DFT results

We ran r²SCAN on LiCa2PuO6 [P21/c] and found that its 300 K effective density of valence-band states N_V is 7.2e+19 cm^-3, its energy separation to the next valence band of the same spin is 0.14 eV and its depth of the opposite-spin valence-band top below the VBM is 0.13 eV.
When EuSn₃I₈ [R3̄m] is calculated with r2SCAN+rVV10, the 300 K effective density of valence-band states N_V is 3.6e+20 cm^-3, the energy separation to the next valence band of the same spin is 0.00 eV and the depth of the opposite-spin valence-band top below the VBM is 1.67 eV.
We ran r2SCAN+rVV10 on C₂₂H₃₆MnN₆O₁₂ [P1̄] and found that its 300 K effective density of valence-band states N_V is 6.5e+20 cm^-3, its energy separation to the next valence band of the same spin is 0.46 eV and its depth of the opposite-spin valence-band top below the VBM is 1.68 eV.
We ran r2SCAN+U on AgMgNiF₆ [C2/c] and found that its 300 K effective density of valence-band states N_V is 1.5e+20 cm^-3, its energy separation to the next valence band of the same spin is 0.07 eV and its depth of the opposite-spin valence-band top below the VBM is 0.36 eV.
When C₁₃H₁₁CuN₃O₆ [P1̄] is calculated with r2SCAN+rVV10, the 300 K effective density of valence-band states N_V is 7.7e+20 cm^-3, the energy separation to the next valence band of the same spin is 0.01 eV and the depth of the opposite-spin valence-band top below the VBM is 0.22 eV.
When Li₂CeTmSe₄ [P2/m] is calculated with r²SCAN, the 300 K effective density of valence-band states N_V is 1.4e+21 cm^-3, the energy separation to the next valence band of the same spin is 1.37 eV and the depth of the opposite-spin valence-band top below the VBM is 1.40 eV.
When Mg2MnTaO6 [P1] is calculated with r2SCAN+U, the 300 K effective density of valence-band states N_V is 4.5e+19 cm^-3, the energy separation to the next valence band of the same spin is 1.18 eV and the depth of the opposite-spin valence-band top below the VBM is 1.30 eV.
We ran r²SCAN on U3Ni3Sb4 [I-43d] and found that its 300 K effective density of valence-band states N_V is 3.4e+20 cm^-3, its energy separation to the next valence band of the same spin is 0.01 eV and its depth of the opposite-spin valence-band top below the VBM is 0.21 eV.
We ran r2SCAN+rVV10 on C₂H₅ClCuO₄ [P2₁/c] and found that its 300 K effective density of valence-band states N_V is 3.2e+20 cm^-3, its energy separation to the next valence band of the same spin is 0.00 eV and its depth of the opposite-spin valence-band top below the VBM is 0.11 eV.
We ran r2SCAN+U on MgFeTiO₄ [P4₁] and found that its 300 K effective density of valence-band states N_V is 1.4e+21 cm^-3, its energy separation to the next valence band of the same spin is 0.00 eV and its depth of the opposite-spin valence-band top below the VBM is 0.79 eV.
We ran r²SCAN on Cs2BO3 [P63/mmc] and found that its 300 K effective density of valence-band states N_V is 7.2e+20 cm^-3, its energy separation to the next valence band of the same spin is 0.00 eV and its depth of the opposite-spin valence-band top below the VBM is 0.31 eV.
When NaFeF₆ [P4₂nm] is calculated with r2SCAN+U, the 300 K effective density of valence-band states N_V is 3.5e+20 cm^-3, the energy separation to the next valence band of the same spin is 0.00 eV and the depth of the opposite-spin valence-band top below the VBM is 0.25 eV.